First-principles data

- Ga₅In₂P₃Sb₄ (Cm, no. 8), substitutional nitrogen on the phosphorus site (NP) (next to 4 In), 1 in 9: r²SCAN ΔE_sub 1.45 eV
- AgSSeY (P2₁, no. 4), substitutional arsenic on the selenium site (AsSe), 1 in 8: SevenNet-l3i5 (machine-learned potential) ΔE_sub 1.66 eV
- pyrite-type O₂Pb, substitutional cobalt on the lead site (CoPb), 1 in 8: HSE (remark: doubtful: it includes the strain energy of another functional's geometry) ΔE_sub 1.67 eV
- La6AuGa (C2/m), Ge substituting for Ga, 1 in 4: r²SCAN+rVV10+SOC (remark: doubtful: it includes the strain energy of another functional's geometry) ΔE_sub -0.55 eV
- BiCu₃Se₄ (Pmn2₁, no. 31), substitutional cadmium on the copper site (CdCu) (site 1 of 2), 1 in 12: GGA-PBEsol ΔE_sub -0.56 eV
- MoS₃TaTe (Pm, no. 6), substitutional chlorine on the sulfur site (ClS) (site 1 of 6), 1 in 12: MACE-MPA-0 (machine-learned potential) (remark: doubtful: it includes the strain energy of another functional's geometry) ΔE_sub 0.39 eV
- In₅S₇ (C2/m, no. 12), substitutional selenium on the sulfur site (SeS) (site 3 of 4), 1 in 21: HSE ΔE_sub 0.10 eV
- La2ScZn3Ga4 (C222), Sn substituting for Zn (4-fold site), 1 in 9: LDA (remark: doubtful: it includes the strain energy of another functional's geometry) ΔE_sub -0.49 eV
- InGaAlAs3 (P3m1), Sn substituting for As (next to 1 Al and 3 Ga), 1 in 12: LDA ΔE_sub 1.39 eV
- GeLi₂S₄Zn (Pc, no. 7), substitutional bismuth on the germanium site (BiGe), 1 in 4: r²SCAN ΔE_sub 1.85 eV
- CsLi2Br3 (P-4m2), Te substituting for Br (4-fold site), 1 in 24: HSE ΔE_sub 3.11 eV
- Pt₅Zr₃ (P4/mmm, no. 123), substitutional sodium on the zirconium site (NaZr) (14-fold site), 1 in 12: r²SCAN+SOC (remark: doubtful: it includes the strain energy of another functional's geometry) ΔE_sub 2.97 eV
- Mg₂Se₂Te₃Zn₃ (Cm, no. 8), substitutional aluminum on the zinc site (AlZn) (site 1 of 3), 1 in 9: r²SCAN+D3(BJ)-ATM ΔE_sub 1.44 eV
- Ni₂RhSc₄Zn (R3̄m, no. 166), substitutional silver on the rhodium site (AgRh), 1 in 4: r²SCAN ΔE_sub 1.89 eV
- Al₃Sc₂Zn (R3̄m, no. 166), substitutional niobium on the scandium site (NbSc), 1 in 8: GGA-PBEsol ΔE_sub 0.64 eV
- NbRu2Al (Fm-3m), Fe substituting for Ru, 1 in 16: GGA-PBEsol ΔE_sub 0.60 eV
- HfN₃Sc₂ (P3̄m1, no. 164), substitutional phosphorus on the nitrogen site (PN) (next to 3 Hf and 3 Sc), 1 in 12: SevenNet-l3i5 (machine-learned potential) ΔE_sub 2.76 eV
- Cd₃InO₆Sc (R3m, no. 160), substitutional lead on the indium site (PbIn), 1 in 4: r²SCAN+rVV10 ΔE_sub 1.93 eV
- Ga₂MgTi (P4/mmm, no. 123), substitutional aluminum on the magnesium site (AlMg), 1 in 8: optB88-vdW (remark: doubtful: it includes the strain energy of another functional's geometry) ΔE_sub -0.16 eV
- Ca2PtO4 (Pbam), S substituting for O (next to 2 Pt), 1 in 16: r²SCAN ΔE_sub 1.69 eV
- InS₂Y₄ (P2₁/m, no. 11), substitutional gallium on the indium site (GaIn), 1 in 4: GGA-PBEsol ΔE_sub -0.12 eV
- HfSe₈Ta₂Ti, substitutional phosphorus on the selenium site (PSe) (site 1 of 8) in a sheet, 1 in 32: HSE (remark: doubtful: it includes the strain energy of another functional's geometry) ΔE_sub 0.54 eV
- Cd₂MgO₄Zn (Cm, no. 8), substitutional lanthanum on the magnesium site (LaMg) (site 1 of 2), 1 in 4: PET-OMat-S (machine-learned potential) ΔE_sub -1.71 eV
- Li₂O₆TeTi (R3, no. 146), substitutional sodium on the lithium site (NaLi) (3-fold site), 1 in 8: r²SCAN ΔE_sub 0.88 eV